DFT results

Formula	Case	Functional	Remark	Result
*MoO$_2$Cl$_2$ → *MoO$_2$Cl + *Cl on Mo(110) predosed with chlorine to 8.0 atoms nm⁻²	in-plane cell area 1.12 nm²	rev-vdW-DF2	this method missed its lab check on clean surfaces' barriers; the layer rearranges into a higher form than its reference, and a lower one may exist	activation energy (E$_a$) relative to the adsorbed reactant state 0.48 eV; transition-state level on the energy profile, with the gas-phase reactant as zero -1.04 eV; change in transition-state energy from the clean surface, with both energies relative to the gas 3.45 eV
the reaction CH3CH2CH2CH* → CH3CH2CH2C* + H* on Si-terminated C54-TiSi2(111)	-	optB88-vdW//rev-vdW-DF2	the same calculation in rev-vdW-DF2 missed its lab check	activation energy (E$_a$) relative to the adsorbed reactant state 0.61 eV
dissociation of adsorbed Ti(NH$_2$)Br$_4$ into adsorbed Ti(NH$_2$)Br$_3$ and Br on the N/Ti-terminated TiN(100) surface	-	r2SCAN+rVV10//rev-vdW-DF2	the same calculation in rev-vdW-DF2 missed its lab check	activation energy (E$_a$) relative to the adsorbed reactant state 0.53 eV
dissociation of adsorbed Ru(cyclo[CCHCHCHCH]) into Ru* and cyclo[CCHCHCHCH]* on Ru(10$\bar{1}$1)	-	RPBE//rev-vdW-DF2	-	activation energy (E$_a$) relative to the adsorbed reactant state 0.68 eV
reaction TaI* → Ta* + I* on N-terminated ε-TaN(10-11)	-	rev-vdW-DF2	this method missed its lab check	activation energy (E$_a$) relative to the adsorbed reactant state 0.34 eV
*SiH$_3$SiH$_2$ → *SiH$_3$ + *SiH$_2$ on the Si-terminated (110) facet of Mo$_5$Si$_3$	-	RPBE//rev-vdW-DF2	-	activation energy (E$_a$) relative to the adsorbed reactant state 0.68 eV
the reaction SiBr3Cl* → SiBr3* + Cl* on Si-terminated tetragonal MoSi2(112)	-	rev-vdW-DF2	this method missed its lab check	activation energy (E$_a$) relative to the adsorbed reactant state 0.60 eV; transition-state level on the energy profile, with the gas-phase reactant as zero 0.07 eV
the reaction Al(N(CH3)2)2(iPr-amd)* → Al(N(CH3)2)(iPr-amd)* + N(CH3)2* on Al/Co-terminated CoAl(110)	iPr-amd: N,N'-diisopropylacetamidinate	optB88-vdW//rev-vdW-DF2	the same calculation in rev-vdW-DF2 missed its lab check	activation energy (E$_a$) relative to the adsorbed reactant state 0.57 eV; transition-state level on the energy profile, with the gas-phase reactant as zero -1.57 eV
the reaction CHCHCHCCHO* → CCHCHCCHO* + H* on Ir(111)	-	RPBE//rev-vdW-DF2	-	activation energy (E$_a$) relative to the adsorbed reactant state 0.53 eV
cleavage of bromine from surface-bound SiBr$_3$Cl, with SiBr$_2$Cl and Br both staying adsorbed, on Mo$_3$Si(110) terminated by silicon	-	optB88-vdW//rev-vdW-DF2	the same calculation in rev-vdW-DF2 missed its lab check; DFT didn't follow the whole path	activation energy (E$_a$) relative to the adsorbed reactant state 0.11 eV; transition-state level on the energy profile, with the gas-phase reactant as zero -0.60 eV
cleavage of iodine from surface-bound AlH(CH$_3$)$_2$I, with AlH(CH$_3$)$_2$ and I both staying adsorbed, on Al$_3$Ti(110) terminated by aluminum	-	RPBE//rev-vdW-DF2	a bond is so stretched that an adsorbate may be little more than its pieces; the path may not begin at the reactant's pose	activation energy (E$_a$) relative to the adsorbed reactant state 0.14 eV
decomposition of surface-bound CH$_3$O to surface-bound CH$_3$ and oxygen adatom on Rh(111)	-	optB88-vdW//rev-vdW-DF2	the same calculation in rev-vdW-DF2 missed its lab check	activation energy (E$_a$) relative to the adsorbed reactant state 1.34 eV
decomposition Ir(CH$_2$CHCH$_2$)* → Ir(CH$_2$CCH$_2$)* + H* over Si-terminated IrSi(011), indexed with b < a < c	-	optB88-vdW//rev-vdW-DF2	the same calculation in rev-vdW-DF2 missed its lab check; the barrier may be too low, as DFT didn't follow the whole path	activation energy (E$_a$) relative to the adsorbed reactant state 1.39 eV
dissociation of Mo(NH)(OH)Cl$_2$* into Mo(NH)Cl$_2$* and OH* on Mo/N-terminated β-Mo$_2$N(001)	-	r2SCAN+rVV10//rev-vdW-DF2	the same calculation in rev-vdW-DF2 missed its lab check; the program warned about an electronic state	activation energy (E$_a$) relative to the adsorbed reactant state 1.24 eV
cleavage of chlorine from surface-bound SiCl$_2$F, with SiClF and Cl both staying adsorbed, on CoSi$_2$(111) terminated by silicon	-	rev-vdW-DF2	this method missed its lab check	activation energy (E$_a$) relative to the adsorbed reactant state 0.35 eV
the reaction BOC(CH3)(CHC(CH3)(O))* → acac* + B* on Co(0001)	acac: acetylacetonate	r2SCAN+rVV10//rev-vdW-DF2	the same calculation in rev-vdW-DF2 missed its lab check; only an estimate, as no saddle converged	activation energy (E$_a$) relative to the adsorbed reactant state 2.01 eV
the reaction SiH3N(C(CH3)(NCH3))(CH3)* → Me-amd* + SiH3* on Cu(111)	Me-amd: N,N'-dimethylacetamidinate	optB88-vdW//rev-vdW-DF2	the same calculation in rev-vdW-DF2 missed its lab check; it probably has a faster way to split	activation energy (E$_a$) relative to the adsorbed reactant state 0.44 eV; transition-state level on the energy profile, with the gas-phase reactant as zero -0.40 eV
cyclo[C(CHCH$_3$)CHCHCHCH](a) → cyclo[C(CHCH$_2$)CHCHCHCH](a) + H(a) step on a RuAl(100) slab with Al termination	-	rev-vdW-DF2	this method missed its lab check	activation energy (E$_a$) relative to the adsorbed reactant state 1.31 eV; transition-state level on the energy profile, with the gas-phase reactant as zero -1.33 eV
CHNH* → CH* + NH* on Al/Rh-terminated RhAl(110)	-	optB88-vdW//rev-vdW-DF2	the same calculation in rev-vdW-DF2 missed its lab check	activation energy (E$_a$) relative to the adsorbed reactant state 1.34 eV
reaction Hf(CH3NCH2)(N(CH3)2)* → Hf(N(CH3)2)* + CH3NCH2* on Si-terminated HfSi(210) (axes b < c < a)	-	rev-vdW-DF2	this method missed its lab check	activation energy (E$_a$) relative to the adsorbed reactant state 1.65 eV
dissociation of adsorbed SiH$_2$I into adsorbed SiHI and adsorbed H on the Ru/Si-terminated (110) surface of CsCl-type RuSi	-	optB88-vdW//rev-vdW-DF2	the same calculation in rev-vdW-DF2 missed its lab check	activation energy (E$_a$) relative to the adsorbed reactant state 0.88 eV
dissociation step Al(N(CH$_3$)$_2$)3Br(ad) → Al(N(CH$_3$)$_2$)3(ad) + Br(ad) on the Al/Sc-terminated Al$_3$Sc(111) slab	-	optB88-vdW//rev-vdW-DF2	the same calculation in rev-vdW-DF2 missed its lab check	activation energy (E$_a$) relative to the adsorbed reactant state 0.62 eV
the reaction CHNH2* → CHNH* + H* on W(110)	-	rev-vdW-DF2	this method missed its lab check	activation energy (E$_a$) relative to the adsorbed reactant state 0.74 eV
reaction Ni(cyclo[CCHCHCHCH])(CH2CHCH2)* → Ni(CH2CHCH2)* + cyclo[CCHCHCHCH]* on Ni/Si-terminated NiSi(111)	-	RPBE//rev-vdW-DF2	the barrier may be far too high, as the path may not begin at the reactant's lowest pose; DFT didn't follow the whole path	activation energy (E$_a$) relative to the adsorbed reactant state 0.52 eV
dissociation of adsorbed CH$_2$NH into adsorbed CHNH and H on the Al/Ir-terminated IrAl(110) surface	-	rev-vdW-DF2	this method missed its lab check	activation energy (E$_a$) relative to the adsorbed reactant state 0.53 eV; transition-state level on the energy profile, with the gas-phase reactant as zero -1.13 eV
splitting of adsorbed C2 into 2 adsorbed carbon atoms on the (111) surface of nickel	-	r2SCAN+rVV10//rev-vdW-DF2	the same calculation in rev-vdW-DF2 missed its lab check	activation energy (E$_a$) relative to the adsorbed reactant state 1.79 eV
SiBr$_2$N(CH$_3$)$_2$* → N(CH$_3$)$_2$* + SiBr$_2$* on Si-terminated tetragonal WSi$_2$(112)	-	r2SCAN+rVV10//rev-vdW-DF2	the same calculation in rev-vdW-DF2 missed its lab check	activation energy (E$_a$) relative to the adsorbed reactant state 0.30 eV
reaction Rh(CH$_2$CHCH$_2$)(CO)$_2$(a) → Rh(CH$_2$CCH$_2$)(CO)$_2$(a) + H(a) on RhSi(011) in the MnP structure with Si termination (axes b < a < c)	-	rev-vdW-DF2	this method missed its lab check; the barrier may be too low, as DFT didn't follow the whole path	activation energy (E$_a$) relative to the adsorbed reactant state 1.81 eV; transition-state level on the energy profile, with the gas-phase reactant as zero -1.02 eV